the reaction HCOOH* → CHOH* + O* on Ru(10-15) precovered with 1.8 PhEt per nm², 1.69 nm² cell, PhEt: ethylbenzene by rev-vdW-DF2 (remark: this method missed its lab check on clean surfaces' barriers; the clean surface was searched harder than the layer; the clean surface's cell may differ in width) => ETS(covered) − ETS(clean), both relative to the gas phase 0.07 eV
dissociation of adsorbed N2H4 into 2 adsorbed NH2 on Rh(211) at a Cp precoverage of 1.7 nm⁻², surface cell area 1.78 nm² by rev-vdW-DF2 (remark: this method missed its lab check on clean surfaces' barriers; the search may have missed a lower arrangement of the layer; the clean surface's cell may differ in width) => ETS(covered) − ETS(clean), both relative to the gas phase 0.30 eV
reaction Ir(EtCp)(CO)2* → Ir(EtCp)(CO)* + CO* on Ir(111) precovered with 5.6 NH per nm², surface cell area 1.61 nm² by r²SCAN+rVV10//rev-vdW-DF2 (remark: the same calculation in rev-vdW-DF2 missed its lab check on clean surfaces' barriers; the layer has a lower arrangement that the search missed; the barrier may be too high, as the path starts above the reactants' lowest state; the layer rearranges into a higher form than its reference, and a lower one may exist; the search may have missed a lower arrangement of the layer; it binds differently on the clean surface) => ETS(covered) − ETS(clean), both relative to the gas phase 1.93 eV
reaction Mo(CH2CHCH2)Cp(CO)2* → Mo(CH2CHCH2)Cp(CO)* + CO* on Mo(321) precovered with 6.6 CO per nm², surface cell area 1.67 nm² by RPBE//rev-vdW-DF2 (remark: the saddle has no imaginary mode on a rigid slab; the clean surface was searched harder than the layer; the saddle is mainly another motion than the bond's breaking) => ETS(covered) − ETS(clean), both relative to the gas phase 1.57 eV